First-principles data

a shorted capacitor of tetragonal (P4mm) PbTiO3 (001) between Rh-ended RhAl(001) electrodes, 17 cation planes thick, ending in PbO, CsCl-type RhAl strained to fit the film, abrupt single-domain model
functional: r2SCAN+rVV10
remark: not checked against measurements
lower principal value of the electrode's lattice-mismatch strain when fitted to the film (positive if stretched): -7.8 %
maximum in-plane principal strain applied to the electrode to match the film (positive for tension): -7.8 %

a-InGaZnO₄ at a low density of 5.24 g/cm³, O atom (of a hydroxyl; neighbours Zn at 2.12 Å (which has 4 O), In at 2.29 Å (5 O), In at 2.60 Å (6 O); H at 0.986 Å; 0.99 Å from the defect) at interstitial H (charge +1; as a hydroxyl; nearest metals Zn at 2.6 Å, Zn at 2.6 Å, In at 2.8 Å, In at 2.9 Å and Ga at 3.2 Å)
functional: r²SCAN
remark: not checked against measurements; a learned potential made the glass; without the cell's charged background, about 0.2 eV higher per unit of positive charge; with the core hole its sign may differ
initial-state O 1s core-level shift (CLS) from the mean O binding energy in the defect-free film: 0.29 eV
initial-state O 1s core-level binding energy shift relative to the same atom in the defect-free structure: 0.60 eV

glassy Si₂N₂O, reaction Si-N + H2O → Si-OH + H-N of one molecule with one Si-N bond, one typical site, r(Si–N) = 1.75 Å, CN of attacked Si = 1 O + 3 N, CN of leaving N = 3 Si, θ(Si–N–Si) = 87°, 134° from the reacting bond
functional: PBE0-D3(BJ) on r2SCAN+rVV10 geometries
remark: a learned potential made the glass
calculated supercell bandgap at the Γ point prior to insertion of the molecule: 5.91 eV
calculated Γ-point band gap of the supercell in the pre-reaction complex: 5.92 eV

organosilicate glass (SiCOH) with one methyl group to each Si (modelled as Si22C22O33H66), one NH3 molecule, at one cell's bottleneck, centred 1.5 Å from the nearest atom of the undisturbed glass, closest contact H to H 2.00 Å
functional: r2SCAN on r2SCAN+rVV10 geometries
remark: not checked against measurements; the glass is a bond-switching model; one of the path's saddles is unconfirmed, so the barrier may be too low
overall permeation barrier along the optimal minimum-energy path (MEP) through the glass, referenced to the isolated gas species: 0.47 eV
diffusion barrier (highest point on the lowest-barrier path through the glass, relative to the lowest-energy site): 0.65 eV

zirconium nitride (Fm-3m), self-supporting film (orientation (100), thickness 1.15 nm), d = 5 ML, current parallel to [001], T = 300 K
functional: PBEsol on rescaled r2SCAN geometries
remark: not checked against measurements
G_ball/W: 14.3 G₀/nm
area-specific ballistic conductance G_bal/A: 0.972 ×10¹⁵ S/m²
specific ballistic conductance (G/A) divided by its bulk value: 0.918
conductivity ratio σ/σ_bulk assuming equal, constant relaxation times: 0.803

pair of neutral Be and Cu atoms in vacuum, energetically lowest electronic state obtained
functional: scalar-relativistic r2SCAN
excitation energy from the lowest to the next electron configuration found at 0.9 Å: 0.05 eV
excitation energy from the lowest to the next electron configuration found at 1 Å: 0.26 eV
excitation energy from the lowest to the next electron configuration found at 1.1 Å: 0.44 eV
excitation energy from the lowest to the next electron configuration found at 1.2 Å: 0.61 eV
excitation energy from the lowest to the next electron configuration found at 1.3 Å: 0.78 eV
excitation energy from the lowest to the next electron configuration found at 1.4 Å: 0.95 eV

low-k organosilicate glass (SiCOH) with a 1:3 CH3:Si ratio (Si₃₀C₁₀O₅₅H₃₀ supercell), one HF molecule, saddle point at a single cell's diffusion bottleneck, whose center is 1.54 Å from the closest atom of the guest-free glass, closest contact d(H–O) = 2.21 Å
functional: r2SCAN+rVV10
remark: the glass is a bond-switching model
atoms-in-molecules (AIM) net molecular charge: -0.01 e
molecular bond length d: 0.937 Å
greatest distance moved by any atom of the glass: 1.13 Å
energy cost of deforming the glass: 0.13 eV

bare Al(111), C atom (in C6H18HfN3; bonded to 3 H and N; one of 6 alike) of the adsorbed product of the step Hf(NMe2)4 → Hf(NMe2)3* + NMe2*, coverage 0.91 per nm²
functional: RPBE ΔSCF on r2SCAN+rVV10 geometries
remark: not checked against measurements; the product may have lower forms; the hole is probably overscreened in this small cell; a charge-transfer final state, so the main line may lie higher
BE(C 1s) + Φ(adsorbate-free surface) − BE(C 1s, C bonded to 3 H and N in Hf(NMe2)4 gas): -0.72 eV